Calculated properties

Task: estimate the ωB97M-V/SMD//B3LYP-D4 result for aqueous H2O2–HCl oxidation of the Ge–H bond of GeH(SiH3)2–H as a molecular model of SiGe (one-step oxidation by 1 molar preassociated etchant with 3 added explicit waters) (remark: this method missed its lab check; B3LYP-D4 and ωB97M-V disagree, so the saddle may be misplaced; ωB97M-V's barriers for Ge and SiGe are far above those from measured etch rates).
Answer: ΔE‡_elec(gas) contribution to ΔG‡ (25 °C) 73.0 kJ mol⁻¹, continuum solvation term of the activation Gibbs energy ΔG‡ at 25 °C 16.0 kJ mol⁻¹, zero-point vibrational energy (ZPVE) contribution to the Gibbs energy of activation at 25 °C -6.4 kJ mol⁻¹, thermal enthalpy part of the Gibbs energy barrier at 25 °C 3.3 kJ mol⁻¹ and contribution of the entropy of activation to ΔG‡ at 25 °C (−TΔS‡) 43.8 kJ mol⁻¹

Task: estimate the r2SCAN ΔSCF result for C on O's site next to La on Al's site in α-Al2O3 (space group R-3c) (charge 0, atom: C with 1 O at 1.71 Å, 3 Al at 1.90 to 1.98 Å and 1 La at 2.19 Å, part of the defect) (remark: such values missed their lab check).
Answer: initial-state contribution to the C 1s core-level shift relative to substitutional C on the Al site in charge state +1 -8.60 eV

Q: What does r2SCAN+rVV10 give for an unsupported ultrathin film of rutile-phase TiO2 (P42/mnm) consisting of 6 cation planes parallel to (100) (2×2 periodicity, each surface with 1 × (3 O swapped for 2 N) per 54 Å² cell) (remark: not checked against measurements)?
A: The tensile surface stress along the 5.90 Å in-plane lattice vector (compression negative) is -0.11 N/m, the surface stress τ transverse to the 5.90 Å unit-cell edge (τ > 0 tensile) is -1.66 N/m and the unsigned shear surface stress along the cell's 5.90 Å side is 0.10 N/m.

Task: estimate the HSE06 hybrid DFT result for an O vacancy close to an interface in the HfO2:Al/SiO2/Si(001) stack (0.8 Å into the amorphous SiO2 from interface 2, the first interface of SiO2 with HfO2, total charge 0, reaction: Si-Si + H2 → Si-H + H-Si) (remark: one path at one site in one model; an end point may not be fully relaxed; may include a change elsewhere in the stack; more than one step, with one saddle converged; not checked against measurements).
Answer: Ea (forward) 2.65 eV

Task: estimate the PBEsol ΔSCF on HSE06 geometries result for an O atom (bonded to 4 La at 2.37 to 2.52 Å; 2.7 Å from the defect's centre; 3.1 Å into the amorphous La2O3 from the interface) at an O vacancy (charge +1; spin moment 1 μB; 3.5 Å into the amorphous La2O3 from the interface) in a stack of amorphous La2O3 on amorphous HfO2 (remark: atoms' shifts narrowly missed their lab check; one small model of the interface; the mean of any spin-split line).
Answer: O 1s chemical shift from the average binding energy in the bulk-like region of the amorphous La2O3 in the absence of the defect 0.24 eV

Task: estimate the G0W0@ωB97X-D3(BJ)//ωB97X-D3(BJ) result for gaseous GaI3 (name: gallium triiodide).
Answer: binding energy of the occupied level numbered 1 from the HOMO, degenerate sets counted once 9.8 eV

Task: estimate the ωB97M-V/SMD//B3LYP-D4 result for the first intermediate in the cleavage of the Si–O bond of the SiO2 cluster model SiF3-OSi(OH)3 by HF2⁻ in water (2 further explicit waters, etchant at 1 mol/L, associative path; at this point: adduct).
Answer: WBI of the Si–O bond to the leaving group 0.67, partial charge on the central Si from IAO population analysis 2.06 e and charge of the departing O atom in the intrinsic atomic orbital basis -1.03 e

Task: estimate the r2SCAN meta-GGA result for a Sb atom occupying a Zn lattice site (Sb_Zn) in zinc-blende ZnTe (N↑ − N↓ equivalent to 0 μB at q = +1 and 1 μB at q = 0).
Answer: mass-weighted displacement ΔQ between charge states +1 and 0 11.12 amu^½ Å and largest atomic displacement between the +1 and 0 charge states 0.84 Å

Task: estimate the HSE06 hybrid DFT result for the Te–vacancy complex (Te_P–V_P) in zinc-blende gallium(III) phosphide (charge +1, spin 1/2, about C1 symmetry, nucleus: Ga with 3 P at 2.37 to 2.38 Å, with the most spin) (remark: this charge is never the stable one; the isotropic part lacks core polarization).
Answer: isotropic hyperfine parameter a(⁶⁹Ga) 1672 MHz and anisotropic part (A∥ − a_iso)/2 of the ⁶⁹Ga hyperfine interaction 74.5 MHz

Task: estimate the transition-state theory with Eckart tunneling on r2SCAN-D4//ωB97X-D3(BJ) result for the reaction of TaF5 with PH3 to form Ta(PH2)F4 and HF in the gas phase (remark: the same calculation in ωB97M-V missed its lab check on rates).
Answer: log₁₀ of the second-order rate constant (cm³ molecule⁻¹ s⁻¹) in the infinite-pressure limit at 100 °C -28.8, log₁₀ of the second-order rate constant (cm³ molecule⁻¹ s⁻¹) in the infinite-pressure limit at 200 °C -25.5, log₁₀ of the second-order rate constant (cm³ molecule⁻¹ s⁻¹) in the infinite-pressure limit at 300 °C -23.3 and log₁₀ of the second-order rate constant (cm³ molecule⁻¹ s⁻¹) in the infinite-pressure limit at 400 °C -21.7

Task: estimate the optB88-vdW on rev-vdW-DF2 geometries result for an ordered monolayer of the phosphonic acid C6H2F5O3P (R-PO(OH)2 → RPO3H* + ½ H2, R = pentafluorophenyl) on bare Ru(0001) surface (Γ = 3.97 molecules nm⁻², 2/cell) (remark: not checked against measurements).
Answer: average reaction energy per adsorbate (uncoated surface and gas as reference, negative = favourable) -2.84 eV

Q: What does DD-r2SCAN + one-dimensional multiphonon theory with HSE06 coupling give for Al on Si's site next to interstitial Si in diamond cubic Si (space group Fd-3m) (net spin 1 μB at charge +2 and 0 μB at charge +1) (remark: it has rearranged away from the named sites; other routes probably dominate; such values missed their lab check badly, and real capture can be far faster)?
A: The direct multiphonon hole capture cross-section at 300 K, charge state +1 is 1.9e-24 cm².

Q: What does TASK give for a V_N–F pair near the Al2SiO5/GaN(0001) heterointerface (depth 0.8 Å in the GaN, N-polar (000-1) face against Al2SiO5, interface 2) (remark: one site in one model; one charge is only metastable; includes a wider rearrangement of the stack; the same calculation in HSE06 missed its lab check)?
A: The +2/+1 trap level above the GaN valence band edge is 3.58 eV.

Task: estimate the HSE06 on r2SCAN geometries result for an O atom (bonded to 1 In and 3 Zn; 3.17 Å from the defect) at interstitial H (charge -1; as a hydroxyl; nearest metals Zn at 2.3 Å, Zn at 2.4 Å, Zn at 2.5 Å, Zn at 2.5 Å and Zn at 2.5 Å) in In-Zn-O in the amorphous phase (In:Zn at. ratio 1:3) (remark: such values missed their lab check; a learned potential made the glass; it may ionize in a larger cell; metals trap two of the electrons, and in HSE06 such forms are almost never as stable as charge +1).
Answer: ¹⁷O quadrupolar coupling constant C_Q 3.43 MHz

Task: estimate the HSE06-D3(BJ)//r2SCAN+rVV10 result for the reaction O-H* + GaCl3 → O-GaCl2* + HCl (first ligand exchange) on hydroxylated rutile SnO2(110) with 4.7 terminal OH and 4.7 bridging OH per nm² (1.29 nm² simulation cell) (remark: not checked against measurements; other bonds change too; sensitive to the slab's thickness).
Answer: adsorption energy of the reactant before it reacts (negative values mean binding) -1.98 eV

Q: What does optB86b-vdW on r2SCAN geometries give for an interstitial Ir atom (Ir_i) in hexagonal hafnium (space group P6_3/mmc, no. 194) (remark: not checked against measurements)?
A: The solution energy of Ir relative to bulk Ir is 1.10 eV.

Task: estimate the rev-vdW-DF2 result for the reaction Sc(Me-amd)(Cp)* → Sc(Cp)* + Me-amd* on Sc/Si-terminated ScSi(010) (axes c < a < b) (Me-amd: N,N'-dimethylacetamidinate).
Answer: r(Sc···N) of the scissile bond in the transition structure 4.10 Å, ν_imag of the transition state (magnitude, slab frozen) 28 cm-1, Bader charge on the adsorbate in the transition state (net) -0.49 e and zero-point energy contribution to the forward activation barrier 0.03 eV

Task: estimate the TASK result for near-interface Ga vacancy in a pseudomorphic Al0.25Ga0.75N/GaN(0001) heterostructure (4.2 Å into Al0.25Ga0.75N off interface 1, where GaN presents its Ga face (0001) to Al0.25Ga0.75N, 4×N coordination) (remark: one site in one model; the same calculation in HSE06 missed its lab check).
Answer: 0/-1 trap level above the GaN valence band edge 0.88 eV, -1/-2 trap level above the GaN valence band edge 1.27 eV and -2/-3 trap level above the GaN valence band edge 1.68 eV

Task: estimate the r2SCAN+rVV10 result for layered hexagonal GaN alloyed with Be and Ge (25% and 25% of the cation sublattice, respectively), flat layers imposed (fully relaxed Ga24Be12Ge12N48 supercell, one special quasi-random structure) (remark: not checked against measurements).
Answer: relative energy with respect to the wurtzite phase 463.4 meV per formula unit

Q: What does optB88-vdW//rev-vdW-DF2 give for BH3 adsorbed on Ir(111) precovered with 1.9 hfac per nm² (1.61 nm² cell, hfac: hexafluoroacetylacetonate) (remark: the same calculation in rev-vdW-DF2 missed its lab check on clean surfaces; the clean surface's cell may differ in width)?
A: The weakening of adsorption relative to the clean surface (positive if weaker) is 0.06 eV.

Task: estimate the ωB97M-V/SMD//B3LYP-D4 result for the aqueous cleavage of the Ge-Ge bond of Ge(OGeH3)2(GeH3)-GeH3 (a cluster model of germanium under its native oxide) by F⁻ (explicit solvation by 3 extra waters, 1 molar etchant, direct channel, not via an adduct) (remark: this method missed its lab check; the change with temperature is unreliable; ωB97M-V's barriers for Ge and SiGe are far above those from measured etch rates).
Answer: Gibbs energy of activation at 80 °C taken as the largest increase from the reactants or any preceding minimum 129.7 kJ mol⁻¹ and log10 of the Eyring rate constant per bond (s⁻¹) at 80 °C and 1 M etchant -6.3

Q: What does DFT (PBEsol) give for the band of the S-H stretch of hydrogen-bonded SH2 bonded to Zn (the lower in wavenumber of 2 such; one mode per cell) at the reacting site after the step S-H* + SiMe3(NMe2) → S-SiMe3* + HNMe2 on mixed adlayer of H2S, SH and H on sphalerite-structure ZnS(110), formed by adsorbing one molecule per top-layer Zn and dissociating a third of the molecules (slab model with a cell area of 1.2 nm²) (remark: not checked against measurements; the product may have lower forms)?
A: The IIR per cell (E ⊥ surface) is 0.4 km/mol.

Q: What does r2SCAN meta-GGA give for a Zn atom (with a share of the trapped electrons; neighbours O at 1.89 and 2.11 Å; nearest metal Zn at 2.40 Å; 4.18 Å from the defect) at interstitial H (charge -1; as a hydroxyl; nearest metals Zn at 2.3 Å, Zn at 2.3 Å, Ga at 2.4 Å, Zn at 2.4 Å and Zn at 2.6 Å) in Ga-Zn-O in the amorphous phase (Ga:Zn at. ratio 1:5) (remark: not checked against measurements; a learned potential made the glass; it may ionize in a larger cell; metals trap two of the electrons, and in HSE06 such forms are almost never as stable as charge +1; without the cell's charged background, about 0.2 eV higher per unit of positive charge; with the core hole its sign may differ)?
A: The initial-state Zn 1s core-level shift (CLS) from the mean Zn binding energy in the defect-free film is 0.55 eV and the initial-state contribution to the Zn 1s binding energy shift, referenced to the same atom with no defect present is 0.14 eV.

Q: What does HSE06 on r2SCAN geometries give for a Zn atom (bonded to 4 O; to 3 O without the defect; 3.81 Å from the defect) at an O vacancy (charge 0; the missing O was bonded to 2 Ga and 1 Zn; nearest metals Ga at 1.5 Å, Ga at 1.6 Å, Zn at 3.3 Å, Ga at 3.3 Å and Ga at 3.5 Å) in Ga-Zn-O in the amorphous phase (Ga:Zn at. ratio 2:1) (remark: such values missed their lab check; a learned potential made the glass)?
A: The C_Q (e²qQ/h) of ⁶⁷Zn is 17.6 MHz.

Task: estimate the PBEsol + Landauer transport result for substitutional Co on the Al site at the Σ5(210)[001] symmetric tilt grain boundary of CsCl-type RuAl (with 2.51 solute atoms per square nanometre) (remark: the same calculation in r2SCAN missed its lab check on pure metals' clean boundaries; the functionals differ widely on the added resistance; what a magnetic solute adds depends strongly on the functional; the functionals differ on the solute's moment; may not be converged).
Answer: ΔRA relative to the clean boundary 0.070 fΩ m², AR 1.77 fΩ m², mean electron reflectivity 70.3 % and areal Landauer conductance 0.3982 ×10¹⁵ S/m²

Task: estimate the r2SCAN meta-GGA result for Os on Al's site in TiAlN2 (space group I41/amd) (an ordered alloy) (remark: not checked against measurements).
Answer: solution energy of Os relative to bulk Os and bulk Al 4.02 eV

Task: estimate the r2SCAN+rVV10 result for the reaction CoCp(CO)2 → Co(C5H5)(CO)* + CO* (dissociative adsorption) on bare Ti(0001) (1.19 nm² cell) (remark: may bind too weakly, as it quenches the slab's magnetism in r2SCAN+rVV10; r2SCAN+rVV10's magnetism here may be an artefact).
Answer: zero-point vibrational energy (ZPVE) correction to the barrier height, measured from the adsorbed state -0.05 eV and ΔE_ZPE of adsorption, prior to reaction -0.04 eV

Task: estimate the r2SCAN on HSE06 geometries result for a Co atom occupying a Si lattice site (Co_Si) in 3C-silicon carbide (space group F-43m, no. 216) (3C polytype, charge 0, spin 1/2, about Cs symmetry, nucleus: C with 3 Si at 1.86 to 1.90 Å and 1 Co at 1.93 Å, 1.93 Å from the atom with the most spin) (remark: in a test radical the isotropic part was over 25% off the all-electron value).
Answer: A_iso(¹³C) -7.53 MHz and ¹³C anisotropic hyperfine parameter b (A∥ = a + 2b) -4.74 MHz

Task: estimate the r2SCAN on HSE06 geometries result for the Ca–Mg complex (Ca_Ga–Mg_Ga) in wurtzite gallium(III) nitride (charge -1, spin 1/2, about Cs symmetry, nucleus: Ga with 4 N at 1.93 to 1.94 Å, 1.93 Å from the atom with the most spin, mean of 2 alike) (remark: the isotropic part lacks core polarization; in a test radical the isotropic part was over 25% off the all-electron value).
Answer: isotropic hyperfine parameter a(⁶⁹Ga) -98.9 MHz and anisotropic part (A∥ − a_iso)/2 of the ⁶⁹Ga hyperfine interaction 1.61 MHz

Q: What does rev-vdW-DF2 give for a ZrSSe/ZrS2 van der Waals bilayer in AbC AbC stacking, upper ZrSSe layer with Se facing ZrS2, S facing vacuum and Zr in between (sites labeled bottom to top, uppercase for anions and lowercase for cations, strained to the same lattice parameter) (remark: not checked against measurements; sensitive to the choice of valence shells)?
A: The interlayer distance between facing atomic planes is 2.944 Å.

Task: estimate the r2SCAN meta-GGA result for Zr substituting for Rh at the Σ5 (310)[001] symmetric tilt grain boundary in RhAl with the CsCl structure (most open Rh substitutional site, solute coverage 1/0.84 nm⁻²) (remark: not checked against measurements).
Answer: segregation energy relative to a substitutional site in bulk RhAl (negative = favorable segregation) -2.74 eV

Task: estimate the ωB97X-D3(BJ) result for the transition state of the gas-phase abstraction Ru(MeCp)2 + CH3 → Ru(cyclo[C(CH2)CHCHCHCH])(MeCp) + CH4 (along the doublet reaction coordinate).
Answer: length of the C-H bond being cleaved 1.29 Å, Mayer bond order of the breaking C–H bond 0.56, r_C–H (forming bond) 1.41 Å and C–H Mayer bond order (forming bond) 0.49